Computed values

According to DD-RSH-CAM with spin-orbit coupling, Tl2CdSnSe4 (space group I-42m) has a theoretical energy by which the lowest direct gap exceeds the band gap with the DD-RSH-CAM functional of 0.00 eV.
According to DD-RSH-CAM with spin-orbit coupling, Ag5AsS4Cl2 (space group Amm2) has a theoretical energy by which the lowest direct gap exceeds the band gap with the DD-RSH-CAM functional of 0.10 eV.
At the DD-RSH-CAM level, t-Na3PS4 shows a theoretical energy by which the lowest direct gap exceeds the band gap with the DD-RSH-CAM functional of 0.00 eV.
At the DD-RSH-CAM with spin-orbit coupling level, SrLa4Ti4O15 (space group P3c1) shows a theoretical energy by which the lowest direct gap exceeds the band gap with the DD-RSH-CAM functional of 0.03 eV.
At the DD-RSH-CAM level, TlSmO2 (space group R-3m) (remark: 4f levels left out) shows a theoretical energy by which the lowest direct gap exceeds the band gap with the DD-RSH-CAM functional of 0.00 eV.
At the DD-RSH-CAM with spin-orbit coupling level, LiBaAgS2 (space group P3m1) shows a theoretical energy by which the lowest direct gap exceeds the band gap with the DD-RSH-CAM functional of 0.00 eV.
According to DD-RSH-CAM with spin-orbit coupling, KBiTeS (space group R3m) has a theoretical energy by which the lowest direct gap exceeds the band gap with the DD-RSH-CAM functional of 0.00 eV.
At the DD-RSH-CAM with spin-orbit coupling level, chalcopyrite-type ZnSiP2 shows a theoretical energy by which the lowest direct gap exceeds the band gap with the DD-RSH-CAM functional of 0.00 eV.